Computed values

crystal  space group  system  method  shortest Sn–Cd bond length, q = -1 [Å]  displacement of Sn from the lattice site in charge state -1 [Å]
zincblende CdS  F$\bar{4}$3m, no. 216  Sn$_{S}$  HSE06  2.64  0.06